DFT results

crystal	symmetry	functional	result
GaInBa3	C2/m	r²SCAN	nearest neighbours (Ga–Ga) 2.79 Å; nearest neighbours (Ba–Ga) 3.26 Å; nearest neighbours (Ba–In) 3.56 Å
Pd14ZnBi	P4/mmm	r²SCAN	nearest neighbours (Pd–Pd) 2.75 Å; nearest neighbours (Pd–Zn) 2.75 Å; nearest neighbours (Pd–Bi) 2.80 Å
In2Ca6N	Fm-3m	r²SCAN	nearest neighbours (Ca–N) 2.38 Å; nearest neighbours (Ca–In) 3.55 Å
RhCo2	C2/m	r²SCAN	nearest neighbours (Co–Co) 2.41 Å; nearest neighbours (Co–Rh) 2.58 Å
ZrFe6P4	P-6m2	r²SCAN	nearest neighbours (Fe–P) 2.19 Å; nearest neighbours (Zr–P) 2.72 Å
VCr3Na3Se8	R-3m	r²SCAN	nearest neighbours (Cr–Se) 2.55 Å; nearest neighbours (V–Se) 2.55 Å; nearest neighbours (Na–Se) 2.96 Å
Sr2YGeS5	Cmc21	r²SCAN	nearest neighbours (Ge–S) 2.24 Å; nearest neighbours (Y–S) 2.62 Å; nearest neighbours (Sr–S) 3.02 Å
Sr5Mg3	P63/mcm	r²SCAN	nearest neighbours (Sr–Mg) 3.63 Å; nearest neighbours (Sr–Sr) 3.66 Å